AgMnIrCl6 (space group P-31c) by r2SCAN+U → Ag 4d PDOS per atom integrated over occupied states 9.9, occupied Ag 4d band centre relative to the VBM -2.20 eV, Mn 3d PDOS per atom integrated over occupied states 5.2, occupied Mn 3d band centre relative to the VBM -3.37 eV, Ir 5d PDOS per atom integrated over occupied states 7.4, occupied Ir 5d band centre relative to the VBM -2.26 eV
K₃ErS₃O₁₂ (space group Pc, No. 7) by r2SCAN → K 3p PDOS per atom integrated over occupied states 6.0, occupied K 3p band centre relative to the VBM -10.99 eV, Er 5d PDOS per atom integrated over occupied states 1.2, occupied Er 5d band centre relative to the VBM -4.01 eV, S 3p PDOS per atom integrated over occupied states 1.2, occupied S 3p band centre relative to the VBM -5.97 eV
EuB₂H₈ (space group Pbcn, No. 60) by r2SCAN → m*_DOS (electrons) 1.2 m₀, conduction-band effective DOS at 300 K 3.5e+19 cm⁻³, separation between the lowest conduction band and the next one of the same spin 0.00 eV, spin splitting between the conduction band edges 0.57 eV, hole mass 35 m₀, m_h* (DOS) 11 m₀
GaAu₂Sr₆ (space group Fmmm, No. 69) by r2SCAN+rVV10 → optical absorption per unit volume of a small spherical particle in water between 400 and 700 nm 51 μm²/μm³, optical absorption per unit volume of a small spherical particle in water between 700 and 1350 nm 8.1 μm²/μm³